Calculated properties

r2SCAN+rVV10 gives MgAgP (space group P4/nmm, No. 129) a calculated band gap of 0.0 eV.
r2SCAN+SOC predicts that Na2ThAs2 (space group P-3m1, No. 164) ((11-20)-plane biaxial strain: +2.4%, cell clamped out of plane) has a strain energy Es of 9.448 meV atom⁻¹ and a mean in-plane stress σ∥ (positive = tensile) of 2.237 GPa.
r2SCAN+SOC gives Hf3Ru6InGa2 (space group Immm, No. 71) a calculated band gap of 0.0 eV.
r²SCAN gives CdHg2Zn2Se5 (space group I-4m2) a lowest zone-center optical phonon frequency (negative if imaginary) of 20.01 cm⁻¹.
PBEsol gives YCu2Ga2 (space group I4/mmm) a formation enthalpy of -0.4 eV/atom.
Stillinger-Weber (force field) predicts that Cd5HgZn2S8 (space group P3m1) has a Hill shear modulus of 37.58 GPa, a polycrystalline Young's modulus (Hill) of 95.97 GPa, an elastic stiffness c11 of 126.8 GPa, an elastic stiffness c12 of 45.64 GPa, an elastic stiffness c13 of 43.15 GPa and an elastic stiffness c33 of 127.6 GPa.
GFN1-xTB (tight binding) predicts that Zr4Se3S5 (space group Cm, No. 8) (remark: doubtful: it relaxed to a cell whose proportions differ from the given one's by over 8%) has an average electron effective mass of 1.54 m_0.
SOGGA11 gives NbCoGe (space group P63mc) a near-Fermi-level density of states (DOS, window half-width ≈ 0.2 eV) of 0.227 states/eV per atom.
HSE06 predicts that Ba2ZnCd (space group P4/mmm, No. 123) has an elastic Debye temperature θD of 161.7 K.
HSE06 predicts that BaAl2S4 (space group I422, No. 97) has a calculated band gap of 4.9 eV. Measurements on BaAl2S4 (cubic, Pa-3) find a band gap of 4.1 eV.
evGW0@r2SCAN gives Mg2ZnO3 (space group Cc, No. 9) a calculated band gap of 5.1 eV.
PET-MAD-S 1.6 (machine-learned potential) gives SnGeAs2 (space group I-42d, No. 122) (remark: doubtful: it relaxed to a cell whose proportions differ from the given one's by over 8%) a formation enthalpy of 0.2 eV/atom.
r²SCAN predicts that NaRhSSe (space group R3m, No. 160) has a directionally averaged hole effective mass (harmonic mean) of 1.578 m_0.
r²SCAN gives Al4PAs3 (space group Pmm2, No. 25) ([001] axis strained uniaxially by -4.5%) a calculated band gap of 1.4 eV.
rSCAN predicts that LaAuSb (space group P63mc, No. 186) has a formation enthalpy of -1.0 eV/atom.
WC gives Nb6Cr (space group C2/m, No. 12) a calculated band gap of 0.0 eV.